Simulation summary

Crystal, Space group, System, Method, Remark, Result
Sn7Si5C2, R3m, -, PBEsol, -, lowest zone-centre optic mode frequency (negative when imaginary) -29.99 cm-1
Mg₂KGaS₄, "I4̄2m, #121", using the Mg₂AgGaS₄ cell parameters, r²SCAN, -, lowest zone-centre optic mode frequency (negative when imaginary) 35.11 cm-1; direction-averaged optical dielectric constant 3.970; n∞ (orientational average) 1.993; linear birefringence (e-ray index minus o-ray index) 0.070
BaPdAsO₆, "P312, #149", -, SevenNet-0 (machine-learned potential), -, lowest zone-centre optic mode frequency (negative when imaginary) 87.03 cm-1
L12 TiIr3, Pm-3m, +1% biaxial strain in the (111) plane, MACE-MPA-0 (machine-learned potential), -, lowest zone-centre optic mode frequency (negative when imaginary) 115.7 cm-1
Ba₃MgO, "Pm3̄m, #221", -, LDA, -, lowest zone-centre optic mode frequency (negative when imaginary) 43.33 cm-1
K₂NaAgF₆, "Fm3̄m, #225", using the K₂NaCuF₆ cell parameters, PBEsol, "doubtful: a missing or small moment may come from starting with too little spin, or none", lowest zone-centre optic mode frequency (negative when imaginary) -89.17 cm-1
SrAc₂S₂H₄, "I4/mmm, #139", -, PBEsol, -, lowest zone-centre optic mode frequency (negative when imaginary) 58.14 cm-1; direction-averaged optical dielectric constant 5.948; n∞ (orientational average) 2.439
CdGa2O4, P-42m, -, PET-OMAD-S (machine-learned potential), -, lowest zone-centre optic mode frequency (negative when imaginary) 77.15 cm-1
Ca₃Mg₂Cu₂As₄, "P3̄m1, #164", using the Sr₃Mg₂Cu₂As₄ cell parameters, LDA+SOC, -, lowest zone-centre optic mode frequency (negative when imaginary) 51.68 cm-1
K₂BaCd₂O₄, "C2/m, #12", -, PBEsol, -, lowest zone-centre optic mode frequency (negative when imaginary) 69.43 cm-1; direction-averaged optical dielectric constant 3.844; n∞ (orientational average) 1.961
TiNb7, P4/mmm, -, r²SCAN, -, lowest zone-centre optic mode frequency (negative when imaginary) 102.1 cm-1
Sr₂PbS₃, "P3̄m1, #164", -, PBEsol, -, lowest zone-centre optic mode frequency (negative when imaginary) 49.83 cm-1; lattice contribution to the thermal conductivity normal to the c axis at 300 K 2.317 W m⁻¹ K⁻¹
TiRuIrAl, F-43m, -, PET-OMat-S (machine-learned potential), -, lowest zone-centre optic mode frequency (negative when imaginary) 202.0 cm-1
Ga₅InN₆, "P3m1, #156", -, r²SCAN, -, lowest zone-centre optic mode frequency (negative when imaginary) 61.26 cm-1
BaSrMo₂O₈, "Pm, #6", -0.8% isotropic strain within the (100) plane, PBEsol, -, lowest zone-centre optic mode frequency (negative when imaginary) 43.28 cm-1
BeOsPb, I4mm, -, PET-OMat-S (machine-learned potential), -, lowest zone-centre optic mode frequency (negative when imaginary) 61.04 cm-1
ZrTe₂ (zirconium(IV) telluride), "R3̄m, #166", -, rVV10, -, lowest zone-centre optic mode frequency (negative when imaginary) 19.96 cm-1
MgPbS₂, "P6₃mc, #186", -, LDA, -, lowest zone-centre optic mode frequency (negative when imaginary) 20.98 cm-1
YAgCuSi₂, "I4̄m2, #119", -, PET-OMAD-S (machine-learned potential), -, lowest zone-centre optic mode frequency (negative when imaginary) 106.8 cm-1
BaCu₂P₄, "Fddd, #70", -, MACE-MPA-0 (machine-learned potential), -, lowest zone-centre optic mode frequency (negative when imaginary) -41.14 cm-1
Mg2LaNbO6, I4/m, -, PBEsol, -, lowest zone-centre optic mode frequency (negative when imaginary) -289.4 cm-1; direction-averaged optical dielectric constant 5.173; n∞ (orientational average) 2.274
ScAgSSe, Cm, "-3% biaxial strain in the (010) plane, other dimensions held", r²SCAN, -, lowest zone-centre optic mode frequency (negative when imaginary) 57.56 cm-1
CH4, C2/c, -, rVV10, -, lowest zone-centre optic mode frequency (negative when imaginary) 36.20 cm-1
Ta2CoRu5, I4/mmm, -, HSE06, -, lowest zone-centre optic mode frequency (negative when imaginary) 71.81 cm-1
Ca₂Sc₃GaTe₈, "Pm, #6", using the Ca₂Al₃GaTe₈ cell parameters, PBEsol, -, lowest zone-centre optic mode frequency (negative when imaginary) -41.30 cm-1
NiIr3, Pm-3m, -, MACE-MPA-0 (machine-learned potential), -, lowest zone-centre optic mode frequency (negative when imaginary) 98.98 cm-1
Zr₂S₃Se, "P3m1, #156", -, GFN1-xTB (tight binding), doubtful: it relaxed to a cell whose proportions differ from the given one's by over 8%, lowest zone-centre optic mode frequency (negative when imaginary) 27.98 cm-1
BiSbAlS₄Br, "Cm, #8", -, HSE06+D3(BJ), -, lowest zone-centre optic mode frequency (negative when imaginary) 55.72 cm-1
Ca₂RuIrGaSi, "Pmm2, #25", applied [010]–[100] shear of +2.25%, PBEsol, -, lowest zone-centre optic mode frequency (negative when imaginary) 126.0 cm-1
Ti₂Sn₃S₄Se₆, "P3m1, #156", using the Hf₂Sn₃S₄Se₆ cell parameters, rVV10, -, lowest zone-centre optic mode frequency (negative when imaginary) -119.4 cm-1
beta-CuCNS, "P6₃mc, #186", applied [0001]–[11̄00] shear of +1.8%, r²SCAN, -, lowest zone-centre optic mode frequency (negative when imaginary) 26.64 cm-1; direction-averaged optical dielectric constant 4.588; n∞ (orientational average) 2.142
ScCuCoGa, F-43m, -, HSE06, "doubtful: a missing or small moment may come from starting with too little spin, or none", lowest zone-centre optic mode frequency (negative when imaginary) 114.3 cm-1